Relaxed structures from a DFT study of an As vacancy near the interface of pseudomorphic Al0.25Ga0.75As on GaAs(001)

They can include metastable forms and reference structures, such as a clean host or a free molecule. Learned potentials proposed many of the starting structures, and made any amorphous part.

A periodic cell (Al12As95Ga84, charge -1), relaxed in r2SCAN:
191
Lattice="11.3359 0 0 0 11.3359 0 0 0 34.0223" pbc="T T T"
As 1.421 1.4 0.675
As 7.088 1.405 0.683
As 4.261 4.245 0.683
As 9.927 4.241 0.679
As 1.419 7.072 0.683
As 7.088 7.07 0.68
As 4.257 9.91 0.681
As 9.926 9.909 0.683
Ga 0.005 2.823 2.099
Ga 5.673 2.827 2.104
Ga 2.839 5.661 2.103
Ga 8.507 5.658 2.101
Ga 0.004 8.494 2.104
Ga 5.672 8.493 2.101
Ga 2.837 11.328 2.102
Ga 8.506 11.328 2.103
As 4.249 1.415 3.525
As 9.918 1.415 3.525
As 1.415 4.248 3.523
As 7.084 4.25 3.526
As 4.25 7.084 3.526
As 9.918 7.082 3.525
As 1.415 9.918 3.526
As 7.082 9.917 3.525
Ga 5.665 0.001 4.946
Ga 11.334 0.002 4.946
Ga 2.831 2.835 4.945
Ga 8.5 2.835 4.946
Ga 5.666 5.67 4.946
Ga 11.334 5.669 4.945
Ga 2.832 8.504 4.946
Ga 8.499 8.503 4.945
As 1.409 1.425 6.367
As 7.076 1.425 6.367
As 4.243 4.259 6.366
As 9.911 4.259 6.367
As 1.408 7.094 6.366
As 7.077 7.093 6.367
As 4.242 9.928 6.368
As 9.911 9.927 6.366
Ga 2.824 0.012 7.791
Ga 8.493 0.011 7.788
Ga 5.658 2.845 7.79
Ga 11.327 2.845 7.789
Ga 2.825 5.68 7.788
Ga 8.493 5.679 7.79
Ga 5.659 8.513 7.789
Ga 11.327 8.514 7.79
As 4.235 1.436 9.211
As 9.903 1.434 9.207
As 1.402 4.27 9.206
As 7.069 4.269 9.209
As 4.236 7.102 9.208
As 9.904 7.103 9.209
As 1.401 9.938 9.211
As 7.07 9.936 9.207
Ga 5.653 0.02 10.632
Ga 11.319 0.024 10.636
Ga 2.815 2.857 10.634
Ga 8.486 2.853 10.632
Ga 5.652 5.689 10.634
Ga 11.321 5.689 10.631
Ga 2.819 8.522 10.632
Ga 8.485 8.523 10.634
As 7.064 1.442 12.049
As 9.898 4.278 12.047
As 1.397 7.111 12.049
As 4.231 9.945 12.049
As 1.39 1.452 12.054
As 4.228 4.28 12.052
As 7.063 7.112 12.053
As 9.895 9.947 12.051
Ga 2.812 0.033 13.469
Ga 8.478 0.029 13.48
Ga 5.644 2.861 13.473
Ga 11.307 2.872 13.486
Ga 2.811 5.7 13.48
Ga 8.482 5.695 13.473
Ga 5.645 8.532 13.48
Ga 11.316 8.533 13.473
As 4.222 1.451 14.888
As 9.884 1.454 14.899
As 1.388 4.295 14.902
As 7.06 4.281 14.886
As 4.219 7.126 14.898
As 9.895 7.119 14.887
As 1.391 9.96 14.883
As 7.053 9.956 14.899
Ga 5.63 0.04 16.327
Ga 11.316 0.045 16.314
Ga 2.802 2.866 16.318
Ga 8.455 2.865 16.333
Ga 5.64 5.696 16.308
Ga 11.312 5.727 16.334
Ga 8.48 8.537 16.313
Ga 2.803 8.557 16.324
As 1.395 1.447 17.738
As 4.219 4.287 17.721
As 9.898 4.283 17.721
As 7.051 7.123 17.715
As 9.895 9.966 17.719
As 7.018 1.46 17.758
As 1.381 7.172 17.753
As 4.2 9.981 17.756
Ga 8.472 0.036 19.138
Ga 2.802 5.713 19.128
Ga 8.474 5.702 19.125
Ga 5.633 8.547 19.137
Ga 2.8 0.066 19.229
Ga 5.56 2.853 19.209
Ga 11.324 2.881 19.158
Ga 11.316 8.617 19.205
As 9.9 1.438 20.548
As 1.428 4.29 20.544
As 7.045 4.287 20.53
As 9.883 7.139 20.531
As 4.216 7.133 20.55
As 7.05 9.957 20.556
As 4.101 1.522 20.711
As 1.342 10.073 20.702
Ga 8.484 2.879 21.928
Al 11.303 5.688 21.901
Al 5.644 0.078 21.954
Al 5.654 5.706 21.952
Ga 2.761 8.518 21.97
Ga 8.467 8.517 21.969
Al 11.237 0.19 22.23
Ga 2.576 2.897 22.313
As 10.043 4.141 23.307
As 4.293 9.881 23.343
As 7.122 1.409 23.374
As 4.295 4.311 23.384
As 1.418 7.036 23.372
As 7.136 7.026 23.374
As 9.868 9.891 23.4
Ga 0.464 2.277 23.788
Ga 5.715 2.859 24.737
Ga 11.323 8.453 24.743
Ga 2.829 5.609 24.844
Ga 8.606 5.557 24.768
Ga 5.723 8.439 24.809
Ga 8.548 0.015 24.859
Ga 3.087 11.075 25.042
As 10.098 1.486 26.025
As 1.346 4.027 25.979
As 4.295 1.454 26.215
As 7.14 4.21 26.209
As 9.954 7.031 26.201
As 4.262 7.063 26.214
As 1.381 9.866 26.224
As 7.102 9.894 26.214
Ga 8.622 2.751 27.533
Al 0.07 5.522 27.491
Al 11.293 0.04 27.567
Ga 2.778 2.865 27.57
Al 5.701 5.636 27.6
Ga 2.857 8.456 27.647
Ga 8.528 8.461 27.611
Al 5.699 11.31 27.627
As 1.426 1.389 29.015
As 7.136 1.402 29.003
As 4.267 4.22 29.006
As 9.955 4.221 29.001
As 1.411 6.999 28.987
As 7.101 7.054 29.031
As 4.262 9.91 29.042
As 9.948 9.898 29.012
Ga 0.018 2.81 30.43
Ga 5.693 2.806 30.417
Ga 2.856 5.638 30.429
Ga 8.534 5.632 30.424
Ga 0.016 8.454 30.411
Ga 5.685 8.479 30.446
Ga 2.835 11.326 30.447
Ga 8.521 11.305 30.432
As 4.267 1.403 31.861
As 9.932 1.397 31.861
As 1.432 4.23 31.863
As 7.101 4.229 31.854
As 4.259 7.064 31.863
As 9.932 7.061 31.86
As 1.422 9.885 31.853
As 7.099 9.901 31.868
Ga 2.849 2.82 33.282
Ga 8.512 2.814 33.278
Al 0.014 5.649 33.275
Al 5.682 5.648 33.271
Ga 2.842 8.485 33.281
Ga 8.515 8.482 33.281
Al 0.009 11.311 33.27
Al 5.678 11.322 33.278

A periodic cell (Al12As95Ga84, charge -2, net moment 1 μB), relaxed in r2SCAN:
191
Lattice="11.3359 0 0 0 11.3359 0 0 0 34.0223" pbc="T T T"
As 1.415 1.405 0.688
As 7.083 1.41 0.691
As 4.255 4.248 0.69
As 9.922 4.245 0.691
As 1.415 7.077 0.691
As 7.083 7.075 0.692
As 4.251 9.916 0.693
As 9.92 9.913 0.69
Ga 0.001 2.827 2.103
Ga 5.668 2.831 2.105
Ga 2.835 5.665 2.104
Ga 8.503 5.662 2.105
Ga -0.001 8.498 2.105
Ga 5.667 8.498 2.104
Ga 2.832 11.333 2.106
Ga 8.501 11.331 2.104
As 4.247 1.417 3.532
As 9.916 1.416 3.531
As 1.414 4.25 3.53
As 7.081 4.251 3.533
As 4.248 7.085 3.532
As 9.915 7.084 3.532
As 1.412 9.919 3.533
As 7.08 9.919 3.531
Ga 5.664 0.003 4.947
Ga 11.331 0.002 4.948
Ga 2.83 2.837 4.947
Ga 8.499 2.836 4.947
Ga 5.664 5.671 4.947
Ga 11.333 5.669 4.946
Ga 2.83 8.505 4.947
Ga 8.498 8.504 4.947
As 1.41 1.424 6.37
As 7.077 1.424 6.369
As 4.244 4.258 6.37
As 9.912 4.257 6.37
As 1.409 7.091 6.369
As 7.078 7.092 6.37
As 4.243 9.926 6.37
As 9.911 9.925 6.37
Ga 2.826 0.009 7.79
Ga 8.494 0.009 7.789
Ga 5.66 2.843 7.789
Ga 11.328 2.843 7.79
Ga 2.826 5.678 7.789
Ga 8.495 5.677 7.79
Ga 5.66 8.511 7.79
Ga 11.328 8.511 7.789
As 4.24 1.431 9.209
As 9.907 1.43 9.208
As 1.406 4.265 9.207
As 7.074 4.264 9.208
As 4.24 7.098 9.208
As 9.908 7.098 9.208
As 1.405 9.932 9.209
As 7.074 9.932 9.208
Ga 5.657 0.015 10.632
Ga 11.323 0.015 10.632
Ga 8.49 2.849 10.632
Ga 2.823 2.851 10.631
Ga 5.656 5.683 10.632
Ga 11.325 5.684 10.632
Ga 2.822 8.517 10.632
Ga 8.491 8.518 10.632
As 1.401 1.44 12.043
As 7.071 1.436 12.048
As 4.237 4.271 12.049
As 9.905 4.27 12.046
As 1.403 7.104 12.048
As 7.07 7.104 12.046
As 4.236 9.939 12.046
As 9.903 9.938 12.048
Ga 2.817 0.025 13.469
Ga 8.487 0.021 13.478
Ga 5.654 2.855 13.476
Ga 11.321 2.857 13.474
Ga 2.819 5.69 13.478
Ga 8.487 5.689 13.472
Ga 5.653 8.523 13.473
Ga 11.321 8.523 13.476
As 4.228 1.443 14.883
As 9.902 1.443 14.886
As 1.399 4.276 14.888
As 7.07 4.276 14.885
As 4.232 7.115 14.888
As 9.9 7.108 14.885
As 7.064 9.943 14.888
As 1.398 9.951 14.881
Ga 5.641 0.027 16.315
Ga 11.319 0.03 16.319
Ga 2.814 2.86 16.321
Ga 8.486 2.861 16.321
Ga 5.65 5.693 16.312
Ga 11.317 5.695 16.32
Ga 2.815 8.543 16.315
Ga 8.484 8.527 16.317
As 1.4 1.441 17.733
As 7.051 1.448 17.718
As 4.231 4.284 17.72
As 9.91 4.272 17.731
As 1.393 7.133 17.715
As 7.063 7.111 17.723
As 4.222 9.96 17.738
As 9.896 9.952 17.723
Ga 8.469 0.033 19.147
Ga 2.807 5.713 19.137
Ga 2.814 0.046 19.195
Ga 5.635 2.86 19.163
Ga 11.334 2.861 19.181
Ga 8.485 5.692 19.153
Ga 5.645 8.535 19.152
Ga 11.315 8.544 19.164
As 9.87 1.45 20.557
As 4.203 1.491 20.607
As 1.412 4.316 20.552
As 7.068 4.272 20.553
As 4.223 7.126 20.559
As 9.897 7.118 20.556
As 1.375 9.972 20.603
As 7.056 9.95 20.566
Al 11.207 0.004 22.041
Al 5.644 0.052 21.992
Ga 8.521 2.913 22.026
Al 5.668 5.711 21.968
Al 11.264 5.651 21.998
Ga 2.791 8.519 22.01
Ga 8.465 8.508 21.993
Ga 2.794 2.951 22.094
As 7.103 1.419 23.395
Ga 1.391 1.466 23.382
As 4.297 4.339 23.411
As 1.405 7.054 23.393
As 7.091 7.071 23.397
As 9.853 9.892 23.425
As 4.217 9.959 23.402
As 10.068 4.114 23.45
Ga 8.586 5.579 24.742
Ga 5.68 2.845 24.79
Ga 5.662 8.502 24.814
Ga 11.331 8.481 24.798
Ga 2.794 0.004 24.903
Ga 8.551 0.06 24.898
Ga 2.78 5.614 24.887
As 10.106 1.528 26.043
As 1.307 4.039 26.017
As 4.266 1.44 26.247
As 7.129 4.228 26.214
As 9.934 7.038 26.212
As 4.25 7.077 26.22
As 7.088 9.912 26.219
As 1.39 9.882 26.268
Ga 8.606 2.738 27.532
Al 0.081 5.547 27.509
Al 11.261 0.038 27.572
Ga 2.784 2.898 27.572
Al 5.689 5.646 27.604
Ga 8.517 8.475 27.613
Al 5.681 11.325 27.632
Ga 2.836 8.467 27.653
As 1.416 1.402 29.012
As 7.117 1.411 29.025
As 4.263 4.239 29.033
As 9.942 4.229 29.001
As 1.402 7.019 29.021
As 7.09 7.065 29.041
As 9.929 9.904 29.038
As 4.251 9.915 29.052
Ga 2.82 0.004 30.44
Ga 0.009 2.818 30.422
Ga 5.684 2.819 30.429
Ga 2.845 5.649 30.442
Ga 8.528 5.637 30.421
Ga 0.004 8.467 30.426
Ga 5.674 8.489 30.448
Ga 8.506 11.317 30.442
As 4.257 1.409 31.871
As 9.926 1.406 31.872
As 1.421 4.234 31.875
As 7.096 4.24 31.869
As 4.253 7.074 31.88
As 9.922 7.064 31.874
As 1.415 9.899 31.867
As 7.087 9.908 31.883
Ga 2.839 2.824 33.283
Ga 8.508 2.822 33.28
Al 0.006 5.654 33.281
Al 5.676 5.656 33.278
Ga 2.835 8.496 33.284
Ga 8.507 8.487 33.283
Al 0.002 11.322 33.276
Al 5.667 11.329 33.283

A periodic cell (Al12As95Ga84, charge +3), relaxed in r2SCAN:
191
Lattice="11.3359 0 0 0 11.3359 0 0 0 34.0223" pbc="T T T"
As 1.39 1.413 0.676
As 7.064 1.412 0.684
As 9.9 4.248 0.681
As 4.233 4.251 0.682
As 1.397 7.08 0.685
As 7.063 7.08 0.678
As 4.232 9.915 0.681
As 9.9 9.918 0.683
Ga 2.815 -0.001 2.104
Ga 8.486 0 2.111
Ga 5.652 2.834 2.109
Ga 11.319 2.833 2.109
Ga 2.819 5.667 2.111
Ga 8.486 5.668 2.107
Ga 5.653 8.5 2.109
Ga 11.32 8.502 2.11
As 4.239 1.412 3.519
As 9.91 1.413 3.523
As 1.406 4.247 3.521
As 7.074 4.248 3.521
As 4.242 7.08 3.522
As 9.909 7.08 3.521
As 1.406 9.917 3.521
As 7.074 9.915 3.522
Ga 2.828 2.832 4.949
Ga 2.828 8.502 4.95
Ga 5.661 -0.001 4.95
Ga 11.33 -0.001 4.951
Ga 8.496 2.834 4.95
Ga 5.662 5.667 4.951
Ga 11.33 5.667 4.951
Ga 8.496 8.501 4.95
As 1.417 1.413 6.361
As 7.085 1.413 6.361
As 4.251 4.246 6.36
As 9.918 4.246 6.362
As 1.417 7.081 6.361
As 7.085 7.08 6.361
As 4.25 9.914 6.361
As 9.919 9.914 6.361
Ga 0.004 2.832 7.793
Ga 5.672 2.833 7.793
Ga 2.838 5.666 7.793
Ga 8.505 5.666 7.793
Ga 0.004 8.501 7.794
Ga 5.672 8.5 7.793
Ga 2.837 11.335 7.793
Ga 8.507 11.334 7.794
As 4.26 1.412 9.201
As 9.931 1.411 9.204
As 1.427 4.245 9.201
As 7.094 4.246 9.202
As 4.261 7.079 9.203
As 9.928 7.08 9.201
As 1.427 9.915 9.203
As 7.095 9.913 9.202
Ga 2.848 2.832 10.635
Ga 8.516 2.832 10.634
Ga 0.013 5.665 10.633
Ga 5.683 5.666 10.637
Ga 2.848 8.5 10.635
Ga 8.516 8.499 10.636
Ga 0.017 11.334 10.64
Ga 5.681 11.334 10.632
As 1.441 1.413 12.05
As 7.103 1.411 12.04
As 4.27 4.245 12.044
As 9.938 4.248 12.043
As 1.435 7.079 12.04
As 7.105 7.08 12.047
As 4.272 9.914 12.042
As 9.938 9.912 12.045
Ga 0.022 2.834 13.474
Ga 5.692 2.83 13.473
Ga 2.855 5.666 13.471
Ga 8.528 5.667 13.477
Ga 0.023 8.495 13.474
Ga 5.692 8.503 13.475
Ga 2.866 11.333 13.479
Ga 8.522 11.334 13.471
As 4.294 1.407 14.893
As 9.941 1.414 14.878
As 7.114 4.243 14.882
As 1.442 4.25 14.884
As 4.275 7.082 14.878
As 9.948 7.079 14.892
As 1.445 9.912 14.879
As 7.116 9.916 14.887
Ga 5.723 -0.001 16.332
Ga 2.863 2.826 16.297
Ga 8.534 2.831 16.312
Ga 0.032 5.664 16.322
Ga 5.7 5.669 16.296
Ga 2.866 8.503 16.306
Ga 8.535 8.504 16.316
Ga 0.024 11.329 16.298
As 1.439 1.411 17.703
As 4.287 4.242 17.7
As 9.954 4.237 17.732
As 1.441 7.102 17.729
As 7.117 7.079 17.712
As 4.285 9.918 17.72
As 9.958 9.924 17.729
As 7.17 1.398 17.759
Ga 0.01 2.783 19.146
Ga 5.729 2.845 19.11
Ga 2.885 5.683 19.105
Ga 8.533 5.665 19.134
Ga 5.712 8.503 19.131
Ga 2.828 11.313 19.117
Ga 8.617 0.001 19.226
Ga 0.026 8.526 19.17
As 4.295 1.379 20.508
As 1.407 4.268 20.52
As 4.297 7.069 20.533
As 7.136 4.231 20.554
As 9.942 7.086 20.554
As 1.453 9.94 20.599
As 7.12 9.924 20.555
As 10.097 1.369 20.71
Ga 3.108 3.076 21.712
Ga 2.887 8.484 21.942
Ga 8.531 2.781 21.965
Al 0.029 5.695 21.98
Al 5.728 5.679 21.951
Ga 8.55 8.529 21.969
Al 5.681 11.306 21.98
Al 0.31 0.042 22.271
As 7.074 1.411 23.375
As 4.287 4.288 23.406
As 9.9 4.271 23.35
As 1.411 7.124 23.374
As 7.087 7.13 23.372
As 9.969 9.948 23.392
As 4.195 9.955 23.369
Ga 2.424 0.09 24.402
Ga 5.624 2.773 24.819
Ga 2.805 5.711 24.774
Ga 8.448 5.68 24.812
Ga 5.623 8.533 24.791
Ga 11.296 8.492 24.839
Ga 8.476 11.311 24.773
Ga 11.101 3.027 25.02
As 4.043 1.343 26.025
As 9.861 1.378 26.24
As 7.039 4.232 26.199
As 1.435 4.266 26.219
As 4.231 7.092 26.203
As 9.874 7.071 26.223
As 7.053 9.924 26.203
As 1.396 9.953 26.154
Al 5.544 0.01 27.518
Ga 2.83 2.78 27.606
Al 5.637 5.663 27.619
Al 11.297 5.674 27.638
Ga 2.808 8.533 27.595
Ga 8.46 8.504 27.637
Al 11.332 11.312 27.627
Ga 8.439 2.843 27.656
As 1.385 1.413 29.037
As 6.988 1.393 28.987
As 4.218 4.238 29.016
As 9.89 4.247 29.043
As 1.391 7.101 29.016
As 7.047 7.077 29.037
As 4.221 9.931 29.02
As 9.888 9.921 29.032
Ga 8.443 -0.001 30.428
Ga 5.632 2.83 30.448
Ga 2.802 5.666 30.437
Ga 5.634 8.506 30.447
Ga 11.307 2.827 30.463
Ga 8.471 5.669 30.461
Ga 11.305 8.503 30.455
Ga 2.805 11.335 30.455
As 4.222 1.415 31.872
As 9.871 1.41 31.854
As 7.056 4.242 31.865
As 1.392 4.252 31.866
As 4.22 7.082 31.858
As 9.893 7.084 31.871
As 1.392 9.915 31.869
As 7.054 9.917 31.865
Al 5.644 0 33.289
Al 11.302 -0.001 33.278
Ga 2.81 2.836 33.293
Ga 8.476 2.832 33.292
Al 5.642 5.668 33.28
Al 11.314 5.668 33.289
Ga 2.81 8.498 33.291
Ga 8.477 8.505 33.291

A periodic cell (Al12As95Ga84, charge +3), relaxed in r2SCAN:
191
Lattice="11.3359 0 0 0 11.3359 0 0 0 34.0223" pbc="T T T"
As 1.439 1.417 0.675
As 7.102 1.419 0.684
As 4.272 4.255 0.683
As 9.939 4.257 0.682
As 1.433 7.086 0.684
As 7.103 7.086 0.678
As 4.271 9.924 0.681
As 9.939 9.921 0.683
Ga 2.849 0 2.108
Ga 8.517 0 2.109
Ga 0.018 2.834 2.104
Ga 5.682 2.834 2.111
Ga 2.849 5.667 2.109
Ga 8.516 5.669 2.108
Ga 0.014 8.502 2.111
Ga 5.683 8.502 2.107
As 4.261 1.42 3.522
As 9.931 1.421 3.519
As 1.426 4.255 3.521
As 7.094 4.256 3.522
As 4.262 7.088 3.521
As 9.928 7.088 3.522
As 1.426 9.924 3.522
As 7.093 9.923 3.521
Ga 0.006 0.002 4.95
Ga 2.84 2.835 4.95
Ga 8.509 2.835 4.949
Ga 2.84 8.503 4.95
Ga 8.507 8.503 4.95
Ga 5.674 0.001 4.951
Ga 0.006 5.668 4.95
Ga 5.674 5.669 4.951
As 1.417 1.423 6.36
As 7.085 1.422 6.361
As 4.25 4.256 6.361
As 9.919 4.256 6.361
As 1.417 7.09 6.361
As 7.085 7.091 6.36
As 4.251 9.924 6.361
As 9.919 9.924 6.36
Ga 2.83 0.003 7.793
Ga 8.498 0.002 7.793
Ga 5.663 2.836 7.793
Ga 11.332 2.836 7.792
Ga 2.83 5.67 7.793
Ga 8.498 5.67 7.793
Ga 5.664 8.504 7.793
Ga 11.332 8.505 7.793
As 4.239 1.424 9.204
As 9.91 1.423 9.201
As 1.407 4.257 9.202
As 7.075 4.258 9.201
As 4.242 7.091 9.201
As 9.908 7.092 9.202
As 1.407 9.927 9.202
As 7.076 9.925 9.202
Ga 5.654 0.003 10.634
Ga 11.322 0.005 10.636
Ga 2.818 2.838 10.639
Ga 8.489 2.838 10.633
Ga 5.655 5.672 10.635
Ga 11.322 5.671 10.634
Ga 2.821 8.506 10.633
Ga 8.488 8.505 10.637
As 7.067 1.424 12.04
As 4.232 4.26 12.044
As 9.898 4.259 12.041
As 1.399 7.093 12.039
As 7.065 7.092 12.046
As 4.233 9.925 12.042
As 9.9 9.928 12.043
As 1.394 1.425 12.05
Ga 2.813 0.002 13.475
Ga 8.479 0.007 13.473
Ga 5.646 2.838 13.471
Ga 11.305 2.842 13.48
Ga 2.811 5.676 13.474
Ga 8.478 5.67 13.476
Ga 5.643 8.506 13.479
Ga 11.316 8.507 13.47
As 4.228 1.424 14.88
As 9.876 1.432 14.892
As 1.391 4.261 14.88
As 7.054 4.256 14.885
As 4.22 7.094 14.89
As 9.894 7.094 14.878
As 1.392 9.922 14.884
As 7.058 9.93 14.883
Ga 5.638 0.007 16.311
Ga 11.309 0.013 16.295
Ga 2.808 2.842 16.304
Ga 8.447 2.838 16.334
Ga 5.633 5.667 16.312
Ga 11.304 5.675 16.305
Ga 2.803 8.508 16.325
Ga 8.471 8.505 16.301
As 1.391 1.422 17.708
As 4.215 4.251 17.728
As 9.886 4.26 17.715
As 1.39 7.075 17.733
As 7.049 7.091 17.71
As 4.22 9.938 17.728
As 9.888 9.937 17.701
As 7.002 1.437 17.76
Ga 2.83 0.05 19.149
Ga -0.001 2.864 19.118
Ga 8.457 5.67 19.129
Ga 5.636 8.508 19.132
Ga 11.29 8.506 19.114
Ga 8.451 11.333 19.117
Ga 5.552 2.832 19.226
Ga 2.807 5.646 19.169
As 9.876 1.466 20.517
As 9.869 7.113 20.527
As 1.435 9.911 20.535
As 7.038 9.94 20.549
As 1.381 4.232 20.592
As 7.05 4.249 20.554
As 4.227 7.087 20.552
As 4.067 1.472 20.707
Al 11.115 11.156 21.749
Al 11.288 5.695 21.921
Al 5.632 0.053 21.95
Ga 8.477 2.863 21.987
Al 5.615 5.64 21.965
Ga 2.803 8.467 21.988
Ga 8.447 8.501 21.952
Ga 2.471 2.758 22.297
As 4.275 9.895 23.346
As 7.085 1.412 23.375
As 4.191 4.213 23.379
As 9.963 4.238 23.352
As 1.413 7.04 23.377
As 7.081 7.044 23.366
As 9.901 9.901 23.398
Ga 0.331 2.773 24.448
Ga 8.54 0.048 24.811
Ga 5.687 2.86 24.766
Ga 8.54 5.646 24.792
Ga 2.879 5.674 24.827
Ga 0.02 8.465 24.771
Ga 5.723 8.489 24.811
Ga 3.076 11.125 25.023
As 10.1 1.474 26.042
As 4.297 1.459 26.236
As 1.446 4.213 26.152
As 7.116 4.243 26.197
As 4.291 7.099 26.219
As 9.935 7.083 26.202
As 1.405 9.889 26.22
As 7.131 9.932 26.201
Ga 8.616 2.831 27.538
Al 0.014 0.042 27.594
Ga 2.833 2.854 27.645
Al 0.025 5.639 27.579
Al 5.707 5.665 27.622
Ga 8.531 8.505 27.634
Al 5.722 11.33 27.636
Ga 2.878 8.486 27.656
As 1.438 1.411 29.04
As 7.167 1.43 28.989
As 9.959 4.249 29.02
As 4.286 4.255 29.032
As 1.433 7.058 29.017
As 7.113 7.083 29.037
As 4.286 9.93 29.043
As 9.958 9.937 29.015
Ga 8.536 0.002 30.448
Ga 5.723 2.832 30.429
Ga 8.534 5.663 30.447
Ga 0.029 8.502 30.438
Ga 2.862 0.004 30.463
Ga 0.025 2.833 30.457
Ga 2.863 5.665 30.457
Ga 5.697 8.5 30.462
As 4.293 1.424 31.856
As 9.942 1.419 31.872
As 7.116 4.25 31.865
As 1.442 4.25 31.87
As 4.272 7.087 31.871
As 9.947 7.089 31.859
As 1.443 9.914 31.865
As 7.116 9.924 31.865
Al 5.693 0.001 33.285
Ga 2.866 2.834 33.286
Ga 8.524 2.833 33.295
Al 0.022 5.671 33.285
Al 5.691 5.665 33.283
Ga 2.855 8.501 33.296
Ga 8.527 8.502 33.288
Al 0.023 11.332 33.285

A periodic cell (Al12As95Ga84, charge +2, net moment 1 μB), relaxed in r2SCAN:
191
Lattice="11.3359 0 0 0 11.3359 0 0 0 34.0223" pbc="T T T"
As 1.415 1.416 0.689
As 7.083 1.416 0.692
As 4.253 4.254 0.689
As 9.921 4.256 0.69
As 1.415 7.084 0.692
As 7.083 7.084 0.689
As 4.255 9.922 0.69
As 9.923 9.923 0.689
Ga 2.834 0.001 2.113
Ga 8.503 0.001 2.114
Ga 0 2.835 2.113
Ga 5.667 2.835 2.114
Ga 2.834 5.668 2.114
Ga 8.502 5.67 2.114
Ga 0 8.504 2.114
Ga 5.669 8.502 2.114
As 4.252 1.417 3.527
As 9.92 1.417 3.527
As 1.416 4.252 3.527
As 7.084 4.253 3.527
As 4.252 7.085 3.527
As 9.92 7.086 3.527
As 1.417 9.921 3.527
As 7.085 9.92 3.527
Ga 2.833 2.834 4.949
Ga 8.501 2.835 4.949
Ga 2.834 8.502 4.949
Ga 8.502 8.503 4.949
Ga 0 0.001 4.95
Ga 5.668 0 4.95
Ga -0.001 5.669 4.95
Ga 5.667 5.668 4.95
As 1.417 1.417 6.362
As 7.085 1.417 6.364
As 4.25 4.251 6.363
As 9.918 4.252 6.362
As 1.417 7.085 6.364
As 7.085 7.085 6.362
As 4.251 9.919 6.362
As 9.919 9.92 6.363
Ga 2.833 -0.001 7.787
Ga 8.502 0 7.789
Ga 5.666 2.834 7.789
Ga 11.334 2.834 7.787
Ga 2.833 5.667 7.789
Ga 8.501 5.668 7.787
Ga -0.001 8.503 7.789
Ga 5.667 8.501 7.787
As 4.248 1.416 9.2
As 9.919 1.418 9.201
As 1.415 4.249 9.2
As 7.083 4.251 9.2
As 4.25 7.084 9.2
As 9.917 7.085 9.2
As 1.417 9.92 9.201
As 7.084 9.918 9.2
Ga 0.001 0.002 10.628
Ga 2.829 2.83 10.628
Ga 8.5 2.834 10.626
Ga 5.666 5.667 10.627
Ga 11.333 5.667 10.625
Ga 2.833 8.501 10.626
Ga 8.5 8.501 10.627
Ga 5.666 11.334 10.625
As 1.415 1.416 12.049
As 7.083 1.416 12.035
As 4.247 4.248 12.035
As 9.916 4.252 12.038
As 1.415 7.084 12.035
As 7.083 7.084 12.04
As 4.251 9.917 12.038
As 9.919 9.92 12.035
Ga 8.502 0.001 13.459
Ga 5.663 2.83 13.459
Ga 11.328 2.838 13.47
Ga 2.829 5.664 13.459
Ga 8.499 5.666 13.466
Ga 0 8.503 13.459
Ga 5.665 8.5 13.466
Ga 2.837 11.329 13.47
As 4.256 1.413 14.88
As 9.908 1.419 14.88
As 7.076 4.247 14.872
As 1.412 4.257 14.88
As 4.246 7.077 14.872
As 9.918 7.09 14.872
As 1.419 9.909 14.88
As 7.089 9.919 14.872
Ga 0.005 0.006 16.288
Ga 2.825 2.826 16.294
Ga 8.48 2.831 16.304
Ga 5.66 5.661 16.295
Ga 11.333 5.684 16.301
Ga 2.83 8.481 16.304
Ga 8.502 8.503 16.297
Ga 5.683 11.334 16.301
As 1.413 1.414 17.708
As 7.077 1.416 17.745
As 4.242 4.243 17.707
As 9.9 4.267 17.692
As 1.415 7.078 17.745
As 7.08 7.081 17.702
As 4.266 9.901 17.692
As 9.926 9.927 17.703
Ga 11.319 2.863 19.096
Ga 8.488 5.673 19.127
Ga 5.672 8.489 19.127
Ga 11.332 8.53 19.142
Ga 2.862 11.319 19.096
Ga 8.53 11.333 19.142
Ga 5.624 2.83 19.155
Ga 2.829 5.625 19.155
As 7.069 4.246 20.544
As 4.245 7.07 20.544
As 9.92 7.094 20.537
As 7.093 9.921 20.537
As 4.184 1.409 20.571
As 9.963 1.438 20.554
As 1.408 4.184 20.571
As 1.437 9.963 20.554
Al 5.67 0.021 21.918
Ga 8.483 2.812 21.934
Al 0.02 5.671 21.918
Ga 2.811 8.484 21.934
Al 0.269 0.27 21.984
Al 5.596 5.597 21.966
Ga 8.559 8.559 21.952
Ga 2.449 2.449 22.066
As 4.096 4.097 23.289
As 9.89 4.28 23.324
As 7.082 7.082 23.324
As 4.279 9.891 23.324
As 10.054 10.055 23.308
As 7.075 1.411 23.363
As 1.41 7.076 23.363
Ga 5.643 2.863 24.728
Ga 2.862 5.644 24.728
Ga 11.323 8.519 24.736
Ga 8.518 11.323 24.735
Ga 8.474 5.699 24.792
Ga 5.699 8.475 24.792
Ga 11.134 3.045 24.963
Ga 3.043 11.135 24.963
As 9.904 1.39 26.206
As 4.264 1.456 26.209
As 7.067 4.25 26.181
As 1.456 4.265 26.209
As 4.249 7.068 26.181
As 9.92 7.108 26.183
As 1.39 9.905 26.206
As 7.108 9.921 26.183
Al 0.013 0.014 27.642
Ga 8.481 2.857 27.63
Al 5.668 5.669 27.612
Al 11.324 5.689 27.611
Ga 2.856 8.482 27.63
Ga 8.504 8.505 27.627
Al 5.688 11.325 27.611
Ga 2.823 2.823 27.666
As 7.083 1.415 29.034
As 4.258 4.258 29.038
As 9.921 4.265 29.029
As 1.414 7.083 29.034
As 7.082 7.083 29.03
As 4.264 9.921 29.029
As 9.924 9.925 29.034
As 1.412 1.413 29.064
Ga 8.506 0.001 30.463
Ga 5.669 2.837 30.464
Ga 11.327 2.846 30.468
Ga 2.836 5.67 30.464
Ga 8.499 5.675 30.46
Ga 0 8.507 30.463
Ga 5.674 8.5 30.46
Ga 2.845 11.328 30.468
As 4.255 1.417 31.878
As 9.915 1.423 31.878
As 1.417 4.255 31.878
As 7.088 4.253 31.875
As 4.252 7.089 31.875
As 9.919 7.089 31.874
As 1.422 9.916 31.878
As 7.088 9.92 31.874
Al 0.001 0.002 33.291
Al 5.672 0 33.295
Ga 2.834 2.835 33.301
Ga 8.5 2.837 33.305
Al -0.001 5.673 33.295
Al 5.669 5.669 33.292
Ga 2.836 8.501 33.305
Ga 8.503 8.504 33.301
